compound & symmetry & system & functional & remark & magnetic moment per atom [μ_B/atom] & lab value \\
\hline
YTiSO6 & P312 & fixed LaTiSO6 cell & DFT (PBE) & - & 0.1 & - \\
Rb$_2$NaCr$_3$F$_{12}$ & R$\bar{3}$m & - & PBE+U & - & 0.5 & - \\
FeRuVO6 & P42nm & - & PBE+U & - & 0.3 & - \\
MnCoPd3Ni3 & P-4m2 & -2% biaxial strain in the (001) plane & r2SCAN meta-GGA & - & 1.1 & - \\
siderite (iron carbonate) & R$\bar{3}$c & (0001) in-plane biaxial strain of +1.6% & DFT-LDA & - & 0.8 & - \\
Bi$_2$RuFeO$_6$ & C2/m & - & r2SCAN meta-GGA & - & 0.6 & - \\
MnFeB8 & P2/m & +2.25% shear strain between [100] and [010] & rev-vdW-DF2 & - & 0.0 & - \\
Sr$_2$FeBiO$_6$ & P4/mmm & - & r2SCAN meta-GGA & - & 0.5 & - \\
monoclinic sodium manganese dioxide & - & - & DFT (PBE) & not the ground state & 1.0 & - \\
FeTaS$_4$ & P$\bar{6}$m2 & (0001) in-plane biaxial strain of +4.5% & DFT-LDA & - & 0.2 & - \\
iron(III) niobate (FeNbO$_4$) & Cmmm & ferromagnetically ordered & PW91 & - & 0.8 & - \\
ilmenite-type MnNiO$_3$ & - & (11$\bar{2}$0) in-plane biaxial strain of -2.4% & r2SCAN meta-GGA & - & 0.2 & unstrained MnNiO3 (R-3): saturation moment per atom = 0.088 μB (298 K, room temperature, not ground state) \\